Calculated properties

We ran r2SCAN meta-GGA on Mn2FeCo2Ni7 (space group Pm) and found that its mean nearest-neighbour (NN) distance of manganese for a coordination number of 12 is 2.516 Å and its mean nearest-neighbour (NN) distance of iron for a coordination number of 12 is 2.494 Å. When monoclinic Mn5Pt3Ni4 (space group Pm, no. 6) is calculated with DFT (PBEsol) (remark: not the ground state), the mean nearest-neighbour (NN) distance of manganese for a coordination number of 12 is 2.619 Å. We ran DFT (PBE) on orthorhombic Fe4Co6Mn5Ni (space group Fmmm, no. 69) (remark: doubtful) and found that its mean nearest-neighbour (NN) distance of manganese for a coordination number of 12 is 2.503 Å. When MnFe2Co2Ni7 (space group P2/m) is calculated with r2SCAN meta-GGA, the mean nearest-neighbour (NN) distance of manganese for a coordination number of 12 is 2.513 Å and the mean nearest-neighbour (NN) distance of iron for a coordination number of 12 is 2.486 Å.